Calculated properties

| compound | space group | system | functional | result |
|---|---|---|---|---|
| AuPd3Fe2 | P4/mmm | - | r2SCAN meta-GGA | density of states within about 0.2 eV of the Fermi level 0.688 states/eV per atom; spin polarisation near the Fermi level -65.67 %; largest spin moment on one atom 3.344 μB |
| GaBi | Fm-3m | - | HSE06 hybrid DFT | density of states within about 0.2 eV of the Fermi level 0.514 states/eV per atom; mean Fermi velocity 13.56 10⁵ m/s |
| Rh3Zn | P-6m2 | - | r2SCAN meta-GGA | density of states within about 0.2 eV of the Fermi level 1.144 states/eV per atom; mean Fermi velocity 3.400 10⁵ m/s; Drude plasma energy (mean over directions) 5.808 eV; Drude plasma energy (in the basal plane) 6.540 eV; Drude plasma energy (along c) 3.955 eV; resistivity times mean free path, ρλ (mean over directions) 6.524 10⁻¹⁶ Ω m² |
| NiB | Cmcm | -3% uniaxial strain along [010] | r2SCAN meta-GGA | density of states within about 0.2 eV of the Fermi level 0.282 states/eV per atom; mean Fermi velocity 4.623 10⁵ m/s; energy relative to the unstrained cell 9.502 meV/atom; uniaxial stress, positive in tension -13.29 GPa |